DFT results

monoclinic P21/c ZrO₂ doped with 6.25% Si on the cation sites, +1% biaxial strain relative to the polar phase's (111) plane, lowest-energy orientation for this phase, one Zr₃₀Si₂O₆₄ SQS cell by r²SCAN+rVV10 (remark: the monoclinic phase is strongly distorted) => density 5.513 g/cm³, effective polar phonon frequency 263 cm-1
the reaction Ta(CH3O)3(NH3)* → Ta(CH3OH)(CH3O)2(NH2)* on N-terminated ε-TaN(10-11) by optB88-vdW//rev-vdW-DF2 (remark: this method puts whole depositions too far uphill) => reaction energy (each species adsorbed separately) 0.51 eV
free-standing 2H-WSe₂ monolayer with an Mo interstitial inside the layer by dielectric-dependent range-separated hybrid r²SCAN (remark: the same atoms are lower as another defect; such values missed their lab check) => transition level above valence band (+1/0) 0.83 eV, transition level below conduction band (+1/0) 1.75 eV, transition level relative to the vacuum level (+1/0) -4.94 eV, transition level above valence band (0/-1) 2.11 eV, transition level below conduction band (0/-1) 0.47 eV, transition level relative to the vacuum level (0/-1) -3.66 eV
gaseous Et2S2⁺, doublet, cation of: diethyl disulfide by ωB97X-D3(BJ) => C-H bond length 1.100 Å, C-C bond length 1.524 Å, C-S bond length 1.813 Å, S-S distance 1.965 Å
(OH + H)/Si(100)-(2×1) at one pair per dimer with all OH along the same edge of the row, reaction O-H* + SiH2Cl2 → O-SiH2Cl* + HCl (first ligand exchange), simulation cell of area 1.18 nm² by RPBE//r²SCAN+rVV10 (remark: not checked against measurements) => adsorption energy before reaction (negative if bound) 0.19 eV, reaction energy (from the separated reactants to the separated products) 0.00 eV, reaction energy (from the separated reactants to the adsorbed products, before desorption) 0.32 eV, desorption energy of the gaseous product -0.32 eV
clean (110) surface of tungsten, C atom (bonded to H and 2 C, and to 2 W of the surface) of intact adsorbed Ru(EtCp)2, coverage 0.88 × 10¹⁴ cm⁻² by r²SCAN on r²SCAN+rVV10 geometries (remark: partly dissociated, with a bond stretched by over 18%) => Bader charge of C (ground state) -0.40 e, Bader charge of C (with the core hole, counting its charge) -1.16 e, adsorbate's gain of Bader electrons with the core hole (which overstates the charge transfer) 0.81
the reaction SiBrN(CH3)2* → SiN(CH3)2* + Br* on Si-terminated tetragonal MoSi2(112) by RPBE//rev-vdW-DF2 (remark: not checked against measurements) => reaction energy (each species adsorbed separately) -0.21 eV
O atom transfer from adsorbed CO₂ to the Si-terminated CoSi₂(111) surface, leaving CO* by rev-vdW-DF2 (remark: this method missed its lab check; the barrier may be too low, as DFT didn't follow the whole path) => activation barrier from the adsorbed reactant 0.81 eV, energy of the transition state relative to the gas-phase reactant 0.14 eV
amorphous oxide of In and Ga in the atomic ratio 1:2, O atom (of those within 4 Å) whose 1s level changes most at an O vacancy holding one H (charge -1; with two electrons trapped on metals) by HSE06 on r²SCAN geometries (remark: such values missed their lab check; a learned potential made the glass; some sites may ionize in a larger cell; most sites are probably less stable than at charge +1) => size of the quadrupole coupling C_Q of ¹⁷O (mean over 5 sites) 4.86 MHz, size of the quadrupole coupling C_Q of ¹⁷O (lowest of 5 sites) 2.78 MHz, size of the quadrupole coupling C_Q of ¹⁷O (highest of 5 sites) 6.45 MHz, scatter (1σ) of the size of the quadrupole coupling C_Q of ¹⁷O (over 5 sites) 1.45 MHz
O vacancy with added H near the amorphous Al₂O₃/amorphous InGaZn₄O₇ interface, in the amorphous Al₂O₃, 1.9 Å away from interface 1 by DFT (r2SCAN) (remark: one site in one model; a lower structure may be missing; the passivant doesn't stay bonded at the defect; not checked against measurements) => binding energy (positive if bound) relative to a free H atom (Fermi level at the VBM of amorphous InGaZn4O7) 4.02 eV, binding energy (positive if bound) relative to a free H atom (Fermi level at mid-gap of amorphous InGaZn4O7) 3.36 eV, binding energy (positive if bound) relative to a free H atom (Fermi level at the CBM of amorphous InGaZn4O7) 2.70 eV
gas-phase ligand exchange SiH3N(CH3)2 + Al(CH3)3 → SiH3CH3 + Al(N(CH3)2)(CH3)2 by transition-state theory with Eckart tunneling on CCSD(T)//ωB97X-D3(BJ) (remark: not checked against measurements; overstated, as the saddle lies below the reactants) => log10 of the rate constant in cm³ molecule⁻¹ s⁻¹ (100 °C, high-pressure limit) -18.4, log10 of the rate constant in cm³ molecule⁻¹ s⁻¹ (200 °C, high-pressure limit) -17.9, log10 of the rate constant in cm³ molecule⁻¹ s⁻¹ (300 °C, high-pressure limit) -17.6, log10 of the rate constant in cm³ molecule⁻¹ s⁻¹ (400 °C, high-pressure limit) -17.3
gas-phase reaction MoOCl4 + Si(OH)2(OSiH3)2 → Mo(OSi(OH)(OSiH3)2)(OH)Cl4, second reactant: a molecular model of a geminal silanol; surface modeled: silica by ωB97X-D3(BJ) => H-O distance (broken bond, in the product) 3.61 Å, H-O Mayer bond order (broken bond, in the product) 0.00, Mo-O distance (new bond in the product) 1.78 Å, Mo-O Mayer bond order (new bond in the product) 1.18, H-O distance (new bond in the product) 0.97 Å, H-O Mayer bond order (new bond in the product) 0.91
wurtzite zinc oxide, Pt_Zn defect, defect charge +2, total spin 1, approximate point group C3v by hybrid DFT (HSE06) (remark: the ground state is unsure) => net spin on all the O atoms 0.89 electrons, net spin on all the Pt atoms 1.06 electrons, net spin on all the Zn atoms 0.05 electrons
gaseous MnMe(CO)⁻, quartet, anion of: carbonyl(methyl)manganese by r²SCAN-D4//ωB97X-D3(BJ) => electronic energy of the sextet relative to the quartet 0.14 eV
N(CH₃)₂ ligand loss from Al(N(CH₃)₂)Br* to give AlBr* and N(CH₃)₂* on the Al-terminated (110) surface of Al₃Ti by r²SCAN+rVV10//rev-vdW-DF2 (remark: the same calculation in rev-vdW-DF2 missed its lab check) => activation barrier from the adsorbed reactant 1.06 eV
layered hexagonal (held flat) GaN with O on 12.5% of the anion sites and compensating vacancies on 4.17% of the cation sites, stress-free, Ga46N42O6 cell by r²SCAN+rVV10 => effective coordination number of Ga 3.7, mean bond length of Ga 1.938 Å, effective coordination number of N 3.6, mean bond length of N 1.941 Å, effective coordination number of O 2.9, mean bond length of O 1.925 Å
boron-doped wurtzite AlN (16.7% of cation sites) with dopants only in alternate basal planes, Al₄₀B₈N₄₈ cell at its equilibrium lattice parameters by hybrid DFT (HSE06) (remark: the same calculation in r2SCAN+rVV10 missed its lab check) => electromechanical coupling kt² 6.8 %
amorphous oxide of Ga and Zn in the atomic ratio 1:1, O atom (neighbours Ga at 1.84 Å (which has 4 O), Ga at 1.96 Å (5 O), Zn at 2.02 Å (4 O); 1.92 Å from the defect) at an O vacancy (charge +2; the missing O was bonded to 2 Ga and 1 Zn; nearest metals Ga at 1.9 Å, Ga at 2.0 Å, Zn at 2.2 Å, Zn at 3.1 Å and Ga at 3.2 Å) by DFT (r2SCAN) (remark: not checked against measurements; a learned potential made the glass; without the cell's charged background, about 0.2 eV higher per unit of positive charge; with the core hole its sign may differ) => initial-state O 1s binding-energy shift (relative to its element's mean in the defect-free film) 0.29 eV, initial-state O 1s binding-energy shift (relative to the same atom without the defect) 1.06 eV
amorphous Al₂O₃ with 7.2 OH per 100 Å² of surface, reaction MoCl5 → MoCl4* + Cl* at a full inhibitor layer of pivalic acid (bound by tBuCOOH + OH* → C5H9O2* + H2O; 3.6 per nm²), supercell area of 1.11 nm² by r²SCAN+rVV10 (remark: not checked against measurements; from a constrained structure, not a true saddle; one patch of a glass that a learned potential made; the slab has a lower form) => transition-state energy (relative to the separated reactants) 3.07 eV, activation barrier (from the adsorbed state) 3.50 eV, shift of the transition-state energy by the inhibitor (inhibited less uninhibited surface, each at its best site) 4.83 eV
Si0.5Ge0.5(100)-(2×1), with one H on each dimer atom, band of the rock of CH3 bonded to Si (the highest in wavenumber of 3 such; 3 modes per cell) at the reacting site after the step Si-H* + SiMe3(NMe2) → Si-SiMe3* + HNMe2, 1.2 nm² cell by rev-vdW-DF2 (remark: one random arrangement of the alloy; the product may have lower forms) => harmonic wavenumber (intensity-weighted mean) 828 cm-1
one Ca atom on a perfect, vacancy-free 1H-MoS₂ ML sheet (freestanding) by RPBE on r²SCAN+rVV10 geometries (remark: not checked against measurements; assumes that the spin changes freely) => barrier to pass through the sheet from where it lands 6.60 eV
surface reaction NH_ad → H_ad + N_ad on Rh(111) in the presence of 4.0 preadsorbed C per nm², A = 1.01 nm² by r²SCAN+rVV10//rev-vdW-DF2 (remark: the same calculation in rev-vdW-DF2 missed its lab check on clean surfaces' barriers; the slab's lower magnetic state isn't used) => reverse activation barrier from the separately adsorbed products 0.92 eV, energy of the transition state less that on the clean surface, both relative to the gas 0.41 eV
freestanding (010)-oriented monoclinic HfO₂ (P21/c) thin film with a thickness of 6 cation layers, adsorbate density 2 HF/26 Å² on each face by one-shot HSE06 on r²SCAN+rVV10 orbitals and geometries (remark: not checked against measurements) => surface energy (mean of both faces, relative to the crystal and free HF at 0 K) -0.84 J/m2, energy relative to the bulk monoclinic (P21/c) phase and free HF at 0 K -231.6 meV per cation, energy change from the bare film (per HF taken up, negative if favorable) -1.873 eV
amorphous mixed oxide of indium, gallium and zinc in the atomic proportions 4:2:3, O atom (neighbours Zn at 1.88 Å (which has 4 O), Zn at 1.90 Å (4 O), Zn at 1.95 Å (4 O); 2.34 Å from the defect) at interstitial H (charge -1; as H on metal; nearest metals Ga at 1.6 Å, Zn at 2.0 Å, In at 2.7 Å, Zn at 3.0 Å and Zn at 3.3 Å) by DFT (r2SCAN) (remark: such values missed their lab check; a learned potential made the glass; usually not the lowest form at this charge) => quadrupole coupling C_Q of ¹⁷O -3.93 MHz, field-gradient asymmetry η 0.76